{"formula": "Ba(O2)F", "sg": "Cmme", "case": "(001) facet", "xc": "r2SCAN meta-GGA", "surface energy [J/m2]": 0.20}
{"formula": "Li6LaAs3", "sg": "P31m", "case": "(0001) facet", "xc": "r2SCAN meta-GGA", "surface energy [J/m2]": 0.41}
{"formula": "Fr4Sr3CaBi4", "sg": "Pm", "case": "(100) facet", "xc": "r²SCAN+rVV10", "surface energy [J/m2]": 0.40}
{"formula": "Y3CuTe5", "sg": "Cmcm", "case": "(011) facet", "xc": "r2SCAN meta-GGA", "surface energy [J/m2]": 0.39}